DFT (PBEsol) run on Hg5SSe4 [R3m] finished: lowest optical phonon at the zone centre (negative if imaginary) = 16.98 cm⁻¹, mean lattice thermal conductivity at 300 K = 0.910 W/(m K), lattice thermal conductivity across the c axis at 300 K = 0.970 W/(m K), mean lattice thermal conductivity at 300 K with a single isotope of each element = 0.913 W/(m K)
r2SCAN meta-GGA run on ordered CdSe0.5Te0.5 [I-42d], at 2 GPa (remark: without LO-TO splitting) finished: top optical phonon = 192 cm-1
r²SCAN+D3(BJ) run on ordered InSe0.5S0.5 [P3m1] (remark: without LO-TO splitting) finished: top optical phonon = 280 cm-1
HISS+SOC run on ordered Cd0.25Hg0.5Zn0.25S [Cm] finished: volume = 24 Å³/atom